formula & symmetry & system & theory & remark & result \\
\hline
BaAg2Al & P63/mmc & (10-10) surface, 7.9 Å film & hybrid DFT (HSE06) & doubtful: it includes the strain energy of another functional's geometry & surface energy 0.8 J/m² \\
Hf2TiAl3 & P63/mmc, No. 194 & (10-10) slab, 4.6 Å thin film & r²SCAN+SOC & - & density of states within about 0.2 eV of the Fermi level 1.105 states/eV per atom \\
TaSn3SSe7 & Pm & - & optB88-vdW & doubtful: it includes the strain energy of another functional's geometry & energy of formation -0.4 eV per atom \\
IrCo2Al4 & R-3m & neutral Co-on-Ir antisite, 28-atom cell & v2-sregTM & - & density of states within about 0.4 eV of the Fermi level 0.625 states/eV per atom \\
MnAu8Cu2 & C2/m & (001) surface, 12.1 Å film & AM05 & doubtful: it includes the strain energy of another functional's geometry & surface energy 1.6 J/m² \\
V7Ru & I4/mmm, No. 139 & (100) slab, 4.2 Å thin film & HSE12 & doubtful: it includes the strain energy of another functional's geometry & surface energy 3.1 J/m² \\
Rb2NiAs2 & Cmcm & neutral Rb vacancy (16-fold site), 30-atom cell, from the pure elements & SevenNet-l3i5 (machine-learned potential) & - & defect formation energy 0.6 eV \\
Mg2C & Fm-3m, No. 225 & Rh atom occupying a Mg lattice site (Rh_Mg), 2.5% Rh-doped & hybrid DFT (HSE06) & doubtful: the cell's symmetry or starting geometry may have kept it from a lower structure & computed widest gap near the Fermi level 0.871 eV; computed gap between filled and empty levels 0.871 eV; net spin moment of the cell 3 μB; largest spin moment on one atom 1.422 μB \\
6R-TaS2 & R3m, No. 160 & Cd atom occupying a Ta lattice site (Cd_Ta) (site 2 of 2), 1 out of 8 & optB86b-vdW & doubtful: it includes the strain energy of another functional's geometry & substitution energy 4.1 eV \\
VWGe4 & P4/mmm & - & SevenNet-l3i5 (machine-learned potential) & - & volume 15 Å³ per atom \\
CoAl11 & P-3m1, No. 164 & neutral B in an interstitial position (B_i), 48-atom host supercell & DFT (r2SCAN) & - & density of states within about 0.4 eV of the Fermi level 0.409 states/eV per atom; spin polarisation near the Fermi level -12.94 %; largest spin moment on one atom 1.157 μB \\
Cr2Pd3Pt5 & Pm, No. 6 & - & vdW-DF2 & not the ground state & density of states within about 0.4 eV of the Fermi level 1.252 states/eV per atom; spin polarisation near the Fermi level 35.56 %; largest spin moment on one atom 2.939 μB \\
LaCeInGe2 & Cmmm, No. 65 & - & hybrid DFT (HSE06) & - & computed band gap 0.0 eV \\
AuCu3 & Pmmm, No. 47 & Li atom occupying an Au lattice site (Li_Au), 1 out of 8 & PET-MAD-S 1.6 (machine-learned potential) & - & substitution energy -0.4 eV \\
LaRh2B2N & I4/mmm, No. 139 & O atom occupying a N lattice site (O_N), 1 out of 5 & r²SCAN+D3(BJ)-ATM & - & substitution energy -1.6 eV \\
TiMnO4 & P2/c, No. 13 & neutral Mn antisite on the Ti site (Mn_Ti), 24-atom host supercell & hybrid DFT (HSE06) & not the ground state & computed widest gap near the Fermi level 2.097 eV; computed gap between filled and empty levels 2.097 eV; net spin moment of the cell 15 μB; largest spin moment on one atom 2.806 μB \\